First-principles data

compound  space group  case  experiment  theory  remark  result
Ac2O2Te  I4/mmm  temperature: 300, bands: hse06, carriers: holes, doping: 19  -  derived from HSE06 and from r²SCAN's bands fitted to HSE06's (with spin-orbit coupling)  -  theoretical band-gap energy (incl. SOC) 2.63 eV
CdSm2Ge2  P4/mbm  -  -  PBEsol, Reuss's bound at 300 K  -  Reuss-averaged bulk modulus at 300 K (PBEsol) 75.7 GPa
CrP2H  R-3m  -  -  HSE06 hybrid DFT  -  theoretical band gap 0.9 eV
tetragonal PbSnF4  P4/nmm  -  -  HSE06 hybrid DFT  without LO-TO splitting  highest phonon wavenumber at q = 0 (without LO–TO splitting) 443 cm^-1
SnS  Ama2  -  SnS (α, orthorhombic): smallest direct gap 1.3 eV  vdW-DF3-opt2  -  theoretical minimum direct band gap 0.66 eV
LiAsF6  R-3  -  -  r²SCAN+rVV10  -  ρ_calc 3.70 g/cc; energy above the convex hull of competing phases -141 meV per atom; atomisation energy per atom 3.88 eV atom⁻¹
FeGeSe2  Pmn2_1  -  -  r2SCAN meta-GGA  -  electron effective mass 3.20 m_e
SrPb  Cmcm  -  -  r²SCAN+rVV10  -  spin polarization of the current (negative for minority spin) 0.0 %; vF (rms) 5.83 10⁵ m/s; minimum plasma energy ħω_p over all directions 2.04 eV; ρ0λ 36.7 10⁻¹⁶ Ω m²; resistivity times electron mean free path along the axis where the product is smallest 26.9 10⁻¹⁶ Ω m²; resistivity × electron MFP, worst axis 62.7 10⁻¹⁶ Ω m²
SnHfSr2O6  P2_1/m  -  -  DD-r²SCANH with spin-orbit coupling  -  theoretical band gap 6.6 eV
Cr2NiSe2S2  C2/m  -  -  r²SCAN+rVV10  -  hole effective mass in the heaviest direction 2.02 m_e; vertical energy spacing from the valence band edge to the next band below 0.41 eV; minimum energy separation to the next conduction band for states near the CBM 0.49 eV; smallest energy separation to the next band among states near the valence band maximum 0.22 eV
K2SrCl4  I-42d  -  -  r²SCAN+rVV10  -  lowest optical phonon frequency 62 cm^-1; phonon ω_max 238 cm^-1
TaLiB4  P6/mmm  -  -  r2SCAN meta-GGA  -  ρ_calc 6.94 g/cc; energy above the convex hull of competing phases 26 meV per atom; atomisation energy per atom 6.22 eV atom⁻¹; density of states at the Fermi level 0.10 per eV per atom
Zn2HgS3  Cc  -  -  r²SCAN, of the electrons alone, at long wavelengths  -  Δn 0.034; index of refraction 2.527
HfAuRb3F6  P4/mbm  -  -  r2SCAN meta-GGA  -  net spin moment 0.0 μB/atom
arsenopyrite FeAsS  -  -  -  r²SCAN, of the electrons alone  -  index of refraction 4.590; Δn 0.136
GaHg2AgTe4  Pm  -  -  HSE06+D3  -  theoretical minimum direct band gap 0.22 eV; ρ_calc 7.20 g/cc; energy above the convex hull of competing phases 31 meV per atom
Ga2BeO4  P-3m1  -  -  r2SCAN meta-GGA  -  hole effective mass in the heaviest direction 1.79 m_e; vertical energy spacing from the valence band edge to the next band below 0.62 eV; minimum energy separation to the next conduction band for states near the CBM 3.04 eV; smallest energy separation to the next band among states near the valence band maximum 0.38 eV
MgLi4Si2  R3m  -  -  r2SCAN meta-GGA  -  theoretical band gap 0.0 eV
Cu3Au-type InZr3  -  -  -  r2SCAN meta-GGA  -  spin polarization of the current (negative for minority spin) 0.0 %; minimum plasma energy ħω_p over all directions 3.81 eV; largest plasma energy ħω_p along any direction 3.81 eV; ρ0λ 14.8 10⁻¹⁶ Ω m²; resistivity times electron mean free path along the axis where the product is smallest 14.8 10⁻¹⁶ Ω m²; resistivity × electron MFP, worst axis 14.8 10⁻¹⁶ Ω m²
Cu2SrTe2  Pnma  -  -  r2SCAN meta-GGA  -  net spin moment 0.0 μB/atom
SnInTeI  Pmn2_1  -  -  r²SCAN+rVV10  -  average volume per atom 34 Å³/atom
CdAu2La  Fm-3m  -  -  DFT (PBE)  -  ρ_calc 11.33 g/cc; energy above the convex hull of competing phases -38 meV per atom; atomisation energy per atom 3.43 eV atom⁻¹; density of states at the Fermi level 0.84 per eV per atom
Al2Tc3Si4  C2  -  -  r2SCAN meta-GGA  -  average volume per atom 13 Å³/atom
MnP-type IrSi  Pnma  -  -  r2SCAN meta-GGA  -  TDDFT reflectance at 58.4 nm 28.0 %; TDDFT reflectance at 30.4 nm 1.19 %; TDDFT absorption depth at 58.4 nm 7.6 nm; TDDFT absorption depth at 30.4 nm 18.1 nm
orthorhombic HCl  -  -  density 1.56 g/cm³ (solid, corrected to 0 K)  r2SCAN meta-GGA  -  ρ_calc 1.53 g/cc; energy above the convex hull of competing phases -531 meV per atom; atomisation energy per atom 2.40 eV atom⁻¹
ZnPr2BaS5  I4/mcm  -  -  HSE06 hybrid DFT  4f levels left out  theoretical band gap 2.1 eV
IrAsS  Pmn21  -  -  r2SCAN meta-GGA  -  formation energy -0.7 eV atom⁻¹
cubic NbRbO3  -  -  -  HSE06 hybrid DFT  -  theoretical band gap 2.8 eV
MgNa2SiS4  I-4  -  -  HSE06 hybrid DFT  -  theoretical band gap 4.5 eV
CaSb2S4  R-3m  -  -  r²SCAN, averaged at 300 K  -  direction-averaged hole mass 0.83 m_e
LaRhIr2Ga2  Cmmm  -  -  linear response in PBEsol  -  electron-phonon coupling parameter λel-ph 0.86
ZnCaSi2  Cmcm  -  -  vdW-DF-cx  -  net spin moment 0.0 μB/atom